First-principles data

At the TASK on r2SCAN geometries level, Al-doped cubic ZnS (F-43m) with 6.25% of the Zn sites substituted (1.6×10²¹ cm⁻³) (without spin-orbit coupling, periodic arrangement of neutral dopant atoms, undoped bulk r2SCAN cell dimensions) (remark: not checked against measurements) shows a number of conduction electrons per impurity atom of 1.
According to HSE06 on r2SCAN geometries, Ia-3 In₂O₃ containing 1.9×10²¹ I atoms/cm³ in place of 4.17% of the O atoms (without spin-orbit coupling, periodic arrangement of neutral dopant atoms, undoped bulk r2SCAN cell dimensions) (remark: not checked against measurements) has a number of conduction electrons per impurity atom of 1 and a computed undoped host band gap of 2.587 eV.
At the LAK on r2SCAN geometries level, In-site-doped InAs (F-43m) with 5.6×10²⁰ Zr atoms per cm³ (3.12% of that sublattice) (periodic array of neutral dopants, at the undoped r2SCAN+rVV10 lattice, site symmetry 222, no spin-orbit coupling) (remark: not checked against measurements; another form is close in energy, and other methods may prefer it; one dopant per cell can't show mixed charge states; dopant states pin the Fermi level, so the carrier count is an estimate) shows a number of conduction electrons per impurity atom of 0.03.
According to LAK on r2SCAN+rVV10 geometries, 2H-MoS2 (P63/mmc) with Re on 4.17% of the Mo sites (7.7×10²⁰ cm⁻³) (bulk layered crystal, periodic array of neutral dopants, at the undoped r2SCAN+rVV10 lattice, no spin-orbit coupling) (remark: not checked against measurements) has a number of conduction electrons per impurity atom of 1.
According to TASK on r2SCAN geometries, InGaZnO4 (R3m) with Ta on 4% of the Ga sites (4.9×10²⁰ cm⁻³) (crystal with Ga and Zn in separate layers, periodic array of neutral dopants, at the undoped r2SCAN lattice, no spin-orbit coupling) (remark: not checked against measurements) has a number of conduction electrons per impurity atom of 2.
At the HSE06 on r2SCAN geometries level, Ga-site-doped GaN (P63mc, [Zr]/([Zr]+[Ga]) = 6.25%, N_Zr = 2.7×10²¹ cm⁻³) (without spin-orbit coupling, periodic arrangement of neutral dopant atoms, undoped bulk r2SCAN cell dimensions) (remark: not checked against measurements; one dopant per cell can't show mixed charge states; dopant states pin the Fermi level, so the carrier count is an estimate) shows a number of conduction electrons per impurity atom of 0.66.
According to LAK on r2SCAN geometries, F-doped In₂O₃ (Ia-3, 4.8×10²⁰ cm⁻³, 1.04% of O sites substituted) (without spin-orbit coupling, periodic arrangement of neutral dopant atoms, undoped bulk r2SCAN cell dimensions) (remark: not checked against measurements) has a number of conduction electrons per impurity atom of 1.
At the HSE06 on r2SCAN geometries level, La-doped cubic SrTiO₃ (Pm-3m) with 12.5% of the Sr sites substituted (2.1×10²¹ cm⁻³) (without spin-orbit coupling, periodic arrangement of neutral dopant atoms, undoped bulk r2SCAN cell dimensions) (remark: not checked against measurements; forms that distort the whole host were lower) shows a number of conduction electrons per impurity atom of 1.